Computed values

- Al1 Ga2 Lu1 Ni4 in R-3m: SevenNet-0 (machine-learned potential) heat of formation -0.5 eV atom⁻¹
- AlB2-type titanium diboride in P6/mmm, sheared by +1.12% between the [1-100] and [11-20] axes: HSE06 hybrid DFT DOS near EF (about ±0.2 eV) 0.099 states/eV per atom, strain-induced change in total energy 1.051 meV per atom, shear stress 3.600 GPa
- Ni1 P2 Si1 in P-4m2, +1% (001) biaxial strain, out-of-plane dimension fixed: DFT (PBEsol) DOS near EF (about ±0.2 eV) 0.413 states/eV per atom, average Fermi velocity 5.108 10⁵ m/s, strain-induced change in total energy 2.317 meV per atom, half-trace of the in-plane stress tensor (compression negative) 2.190 GPa
- ordered ZrS1.5Se0.5 in Fmm2, at p = 12 GPa: rVV10 DOS near EF (about ±0.2 eV) 0.450 states/eV per atom
- Cs2LaYO4 in P2/m: SevenNet-0+D3(BJ) (machine-learned potential) lowest zone-center optical phonon frequency (negative if imaginary) 50.22 1/cm
- Ag1 Y1 in Cmcm: HSE06 hybrid DFT lowest zone-center optical phonon frequency (negative if imaginary) 88.55 1/cm
- Cd2 O8 Ru3 in C2/m: DFT (PBEsol) V/N 12 A^3/atom
- ordered Sc0.5In0.5N in P3m1: SevenNet-l3i5 (machine-learned potential) (remark: without LO-TO splitting) ω_max(Γ) 596 1/cm
- ordered ReSe1.5Te0.5 in P3m1: DFT-LDA DOS near EF (about ±0.2 eV) 1.028 states/eV per atom
- Cu3 In8 Ir1 in Pm-3m: r2SCAN meta-GGA length of lattice vector a 6.315 angstrom, volumetric mass density 8.582 g/cm³, ⟨dNN⟩ 2.734 angstrom, minimum first-shell distance around Cu 2.734 angstrom, maximum distance from Cu to its first-shell neighbors 2.734 angstrom
- Li2 S2 Si1 Te2 Zn1 in C2: r2SCAN meta-GGA ⟨d⟩ from the Li site to its 4 NNs 2.575 angstrom
- C1 I2 Sc2 in P-3m1, biaxial ε∥ = -1%, (0001) plane: HSE06+D3 V/N 23 A^3/atom